Simulation summary

Si(001)-(2×1):H surface, apart from the reacting sites, reaction H2O(g) → OH* + H* (dissociative adsorption; OH goes to the Si atom and H to the Ge atom) at the two atoms of one dimer (bare Si and bare Ge), slab model with a 2.36 nm² lateral cell / r2SCAN+rVV10 / zero-point vibrational energy (ZPVE) correction to the barrier height, measured from the adsorbed state: -0.16 eV / ΔZPE of the transition state relative to the separated reactants: -0.05 eV / zero-point correction to E_ads before reaction: 0.11 eV / zero-point correction to ΔE_rxn, from the separated reactants to the product: 0.01 eV
Ir(111) bearing 1.0 terrace O per nm², etch step *Ir + *O → IrO(g) (the Ir is an adatom, and takes O from the terrace), periodic surface cell, 1.02 nm² in area / r2SCAN+rVV10 / ΔZPE of the barrier: -0.02 eV
β-phase Si3N4(0001) with mixed surface termination, 6.0 NH2 plus 6.0 NH per nm², etch step (*N)2(*NH)SiF + H2O(g) → (*N)2SiF(OH)···*NH2 (H2O adding across the Si-N back bond (to *NH)), periodic surface cell, 1.50 nm² in area / r2SCAN+rVV10 / ΔZPE of activation from the adsorbed state: -0.07 eV / zero-point correction to the apparent activation barrier, measured from the separated reactants: 0.01 eV / ΔZPE of adsorption before reaction: 0.07 eV / change in zero-point energy from the separated reactants to the product: 0.16 eV
Si(110) with a single hydrogen atom chemisorbed on each first-layer silicon atom, etch step (*Si)(*SiH)2SiH + HF(g) + HF(g) → (*Si)(*SiH)2SiF + HF(g) + H2(g) (HF replacing H, with a second HF as the proton's relay), simulation box with 1.25 nm² in-plane area / r2SCAN+rVV10 / ZPE correction to E_a (adsorbed state → TS): -0.09 eV / ZPE(TS) − ZPE(separated reactants): 0.03 eV / zero-point contribution to the pre-reaction co-adsorption energy of the two molecules: 0.12 eV / zero-point vibrational energy (ZPVE) correction to the reaction energy, with reactants and products at infinite separation: -0.12 eV
amorphous SiO2 with an OH coverage of 4.1 nm⁻², etch step (*O)3Si(OH) + HF(g) + NH3(g) → (*O)3SiF + H2O(g) + NH3(g) (HF replacing OH, with NH3 as the proton's relay), 1.45 nm² cell, Si site starting with 1.60, 1.63, 1.64 and 1.64 Å bonds to O / r2SCAN+rVV10 (remark: one patch of a glass that a learned potential made; one site of one small amorphous model; the surface is metastable, as it has a lower form) / ΔZPE of activation from the adsorbed state: -0.01 eV / zero-point correction to the apparent activation barrier, measured from the separated reactants: 0.17 eV / zero-point energy correction to the co-adsorption energy of the reactant pair before reaction: 0.18 eV / ZPE(separated products) − ZPE(separated reactants): 0.02 eV
Ta(110) bearing 0.8 terrace F per nm², etch step *TaOF2 + *F → TaOF3(g) (the Ta is an adatom, and takes F from the terrace), periodic surface cell, 1.23 nm² in area / r2SCAN+rVV10 (remark: its electronic state is in doubt) / ΔZPE of the barrier: 0.00 eV
hydroxylated α-Al2O3(0001) with 15.3 bridging OH/nm², reaction O-SiMe2(NMe2)* + H2O → O-SiMe2(OH)* + HNMe2 (co-reactant's ligand exchange; following O-H* + SiMe2(NMe2)2 → O-SiMe2(NMe2)* + HNMe2; the grafted Si is bonded to one O of the surface), slab model with a 1.37 nm² lateral cell / r2SCAN+rVV10 / zero-point vibrational energy (ZPVE) correction to the barrier height, measured from the adsorbed state: -0.02 eV / ΔZPE of the transition state relative to the separated reactants: 0.07 eV / zero-point correction to E_ads before reaction: 0.09 eV / ZPE contribution to the overall reaction energy, with reactants and products both at infinite separation: 0.15 eV
Cu(100) with 1.0 I per nm² on its terrace, etch step *Cu + *I → CuI(g) (the Cu is an adatom, and takes I from the terrace), 1.01 nm² cell / r2SCAN+rVV10 / ΔZPE of the barrier: 0.00 eV / ZPE correction to the reaction energy with products fully separated: -0.03 eV
LaF3(0001), ligand transfer F* + Hacac → acac* + HF, which hands acac to a top La atom (originally bonded to 9 F), 1.33 nm² cell / r2SCAN+rVV10 (remark: other bonds change too) / ΔZPE of activation from the adsorbed state: -0.08 eV / zero-point correction to the apparent activation barrier, measured from the separated reactants: -0.01 eV
AlN (10-10) surface, otherwise clean, reaction NH2* → NH* + H* (decomposition of an adsorbed fragment; the group's H moves to a surface N atom that is three or more bonds from its site, and its N atom bonds to a surface Al atom that is two bonds from its site) at two bonded surface atoms (Al-NH2 and N-H), slab model with a 1.23 nm² lateral cell / r2SCAN+rVV10 / zero-point correction to the activation barrier (from an intermediate): -0.15 eV
Cl-covered Ge(110), reaction SiH2Cl2(g) + Cl* → H* + SiHCl3(g) (exchange with a surface group; the two bonds swap partners) at a surface Ge atom, 1.36 nm² cell / r2SCAN+rVV10 (remark: includes the strain of a crowded layer) / zero-point vibrational energy (ZPVE) correction to the barrier height, measured from the adsorbed state: -0.02 eV / ΔZPE of the transition state relative to the separated reactants: -0.01 eV / zero-point correction to E_ads before reaction: 0.01 eV / ZPE contribution to the overall reaction energy, with reactants and products both at infinite separation: -0.01 eV
clean GaN(0001)-(2×2) surface with Ga adatoms, reaction GeH4(g) → GeH3* + H* (dissociative adsorption; GeH3 goes to the Ga rest atom and H to the Ga adatom) at an adatom and the nearest rest atom (bare Ga and bare Ga), slab model with a 1.05 nm² lateral cell / r2SCAN+rVV10 / zero-point vibrational energy (ZPVE) correction to the barrier height, measured from the adsorbed state: -0.10 eV / ΔZPE of the transition state relative to the separated reactants: -0.07 eV / zero-point correction to E_ads before reaction: 0.02 eV / zero-point correction to ΔE_rxn, from the separated reactants to the product: 0.02 eV
clean InN (11-20), reaction Zn (adatom) + In (top layer) → Zn (top layer) + In (adatom) (an adatom's exchange into the top layer), slab model with a 1.40 nm² lateral cell / r2SCAN+rVV10 / ZPE correction to the barrier: -0.02 eV / ΔZPE of reaction: 0.00 eV
clean 2×1-reconstructed Si(001) surface with one Sb atom at the nearest like surface site to which the reaction site is not bonded, reaction GeH4(g) → GeH3* + H* (dissociative adsorption) at the two atoms of one dimer (bare Si and bare Si), slab model with a 2.36 nm² lateral cell / r2SCAN+rVV10 / zero-point vibrational energy (ZPVE) correction to the barrier height, measured from the adsorbed state: -0.02 eV / ΔZPE of the transition state relative to the separated reactants: 0.00 eV / zero-point correction to E_ads before reaction: 0.03 eV / zero-point correction to ΔE_rxn, from the separated reactants to the product: 0.06 eV
Ti(0001) bearing 5.1 terrace Cl per nm², etch step *TiCl + *Cl → TiCl2(g) (the Ti is an adatom, and takes Cl from the terrace), periodic surface cell, 1.19 nm² in area / r2SCAN+rVV10 (remark: r2SCAN+rVV10's magnetism here may be an artefact; the saddle may be that of another motion) / ΔZPE of the barrier: 0.00 eV
Ru(0001), with a quarter layer of O in hcp hollows (2×2), reaction HfCl4 → HfCl3* + Cl* (dissociative adsorption), 1.01 nm² cell / r2SCAN+rVV10 / zero-point vibrational energy (ZPVE) correction to the barrier height, measured from the adsorbed state: -0.02 eV / ΔZPE of the transition state relative to the separated reactants: -0.01 eV / zero-point correction to E_ads before reaction: 0.01 eV / zero-point correction to ΔE_rxn, from the separated reactants to the product: 0.01 eV
otherwise H-terminated 4H-SiC(0001) with bilayer steps, reaction Cl* + H* → HCl(g) (recombinative desorption) at an atom of a step's edge and the lower terrace's nearest (C-Cl and Si-H), slab model with a 2.62 nm² lateral cell / r2SCAN+rVV10 / ZPE correction to the barrier: -0.14 eV / change in the reaction energy on including ZPE, with the products fully separated: -0.12 eV
clean InAs (110), reaction Mg (adatom) + In (top layer) → Mg (top layer) + In (adatom) (an adatom's exchange into the top layer), slab model with a 1.57 nm² lateral cell / r2SCAN+rVV10 / ZPE correction to the barrier: -0.01 eV / ΔZPE of reaction: 0.00 eV
Re(0001) bearing 1.0 terrace F per nm², etch step *ReF3 + *F → ReF4(g) (the Re is an adatom, and takes F from the terrace), periodic surface cell, 1.05 nm² in area / r2SCAN+rVV10 / ΔZPE of the barrier: -0.01 eV
molybdenum (110) surface with half a monolayer of oxygen adsorbed in three-fold hollows in a (2×1) pattern, reaction SiMe3(NMe2) → SiMe3* + NMe2* (dissociative adsorption), slab model with a 1.12 nm² lateral cell / r2SCAN+rVV10 / zero-point vibrational energy (ZPVE) correction to the barrier height, measured from the adsorbed state: -0.03 eV / ΔZPE of the transition state relative to the separated reactants: -0.04 eV / zero-point correction to E_ads before reaction: -0.02 eV / zero-point correction to ΔE_rxn, from the separated reactants to the product: -0.01 eV
bare tetragonal SrTiO3(001), SrO-ended, etch step SF4(g) → F (on 2 Sr) + F (on 3 Sr and 1 Ti) + SF2 (on 2 O and 2 Sr) (SF4 breaking its S-F bond), 1.21 nm² cell / r2SCAN+rVV10 (remark: the path starts from an adduct; the saddle covers only a later part of the step) / ZPE correction to the activation energy (from the start of the reaction path): -0.01 eV
amorphous-state AlOF, ligand transfer F* + AlCl(CH3)2 → CH3* + AlFCl(CH3), which hands CH3 to a top Al atom (originally bonded to 4 F and 2 O), periodic surface cell, 1.39 nm² in area / r2SCAN+rVV10 (remark: one site of one small amorphous model; other bonds change too; the starting site has a lower form) / ΔZPE of activation from the adsorbed state: 0.02 eV / ΔZPE of adsorption before reaction: 0.05 eV
clean InP(110), etch step *InF + F2(g) → *InF-F + F (on 1 P) (F2 splitting its F-F bond; once the site has reacted with 1 F2), periodic surface cell, 1.47 nm² in area / r2SCAN+rVV10 (remark: the saddle covers only a later part of the step) / ZPE correction to the activation energy (from the start of the reaction path): 0.00 eV / zero-point correction to the apparent activation barrier, measured from the separated reactants: 0.04 eV
fluorinated wurtzite ZnO(10-10), with 11.9 F per nm², ligand transfer F* + B(CH3)3 → CH3* + BF(CH3)2, which hands CH3 to a top Zn atom (originally bonded to 4 F and 1 O), 1.34 nm² cell / r2SCAN+rVV10 (remark: the surface is metastable, as it has a lower form) / ΔZPE of activation from the adsorbed state: -0.03 eV / zero-point correction to the apparent activation barrier, measured from the separated reactants: -0.02 eV / ΔZPE of adsorption before reaction: 0.01 eV / ZPE(separated products) − ZPE(separated reactants): -0.03 eV
Si(001)-(2×1), otherwise clean, 1 subsurface As atom under the site, reaction H* + H* → H2(g) (recombinative desorption) at the two atoms of one dimer (Si-H and Si-H), slab model with a 2.36 nm² lateral cell / r2SCAN+rVV10 / ZPE correction to the barrier: -0.11 eV / change in the reaction energy on including ZPE, with the products fully separated: -0.17 eV
clean bixbyite In2O3(111), ligand transfer O* + TiF4 → O-TiF3* + F*, which hands F to a top In atom (originally bonded to 5 O), periodic surface cell, 1.78 nm² in area / r2SCAN+rVV10 / ΔZPE of activation from the adsorbed state: -0.02 eV / zero-point correction to the apparent activation barrier, measured from the separated reactants: 0.01 eV / ΔZPE of adsorption before reaction: 0.03 eV
H-passivated Si0.25Ge0.75(001)-2×1, except at the reaction site, pseudomorphic to Si with −3.0% in-plane strain, reaction Si2H6(g) → SiH3* + SiH3* (dissociative adsorption) at the two atoms of one dimer (bare Si and bare Si), slab model with a 2.36 nm² lateral cell / r2SCAN+rVV10 (remark: one random arrangement of the alloy) / zero-point vibrational energy (ZPVE) correction to the barrier height, measured from the adsorbed state: 0.01 eV / ΔZPE of the transition state relative to the separated reactants: 0.03 eV / zero-point correction to E_ads before reaction: 0.02 eV / zero-point correction to ΔE_rxn, from the separated reactants to the product: 0.04 eV